{"formula": "Ta6Ni7Ga6", "sg": "P-4m2", "xc": "PBE", "mass density [g/cm^3]": 10.91, "decomposition energy (negative if stable) [meV per atom]": 25, "cohesive energy (E_coh) [eV per atom]": 5.47, "DOS at the Fermi level [per eV per atom]": 0.22}
{"formula": "KAg2TaS4", "sg": "I-42m", "xc": "r2SCAN+rVV10", "formation energy from the elements [eV per atom]": -0.8}
{"formula": "InGaBr2", "sg": "Pmma", "xc": "HSE06", "computed energy gap [eV]": 1.1}
{"formula": "cementite-type Co3C", "measured": "density 8.07 g/cm³ (X-ray density)", "xc": "r²SCAN", "mass density [g/cm^3]": 8.69, "decomposition energy (negative if stable) [meV per atom]": 234, "cohesive energy (E_coh) [eV per atom]": 5.21, "DOS at the Fermi level [per eV per atom]": 0.82}
{"formula": "La2Cu2Tl", "sg": "Cmmm", "xc": "PBE", "mean atomic volume [Å3/atom]": 25}
{"formula": "BaLaBiMnO6", "sg": "P21", "xc": "r2SCAN+U", "magnetization M [μ_B/atom]": 0.0}
{"formula": "CePt2Sn2", "sg": "P4/nmm", "xc": "r²SCAN", "formation energy from the elements [eV per atom]": -0.9}
{"formula": "Ag3PSe4", "sg": "Pmn21", "xc": "r²SCAN", "magnetization M [μ_B/atom]": 0.0}